Simulation summary

Within DFT-LDA, Na2TlInCl4 [P2/m] is found to have an average volume per atom of 25.0 A^3/atom.
Within SOGGA11, In3Sb2 [P-3m1] is found to have an average volume per atom of 30.6 A^3/atom.